Calculated properties

* VRh3 in Pm-3m, (111) surface, 4.3 Å film: GGA-PBEsol surface energy 2.5 J/m²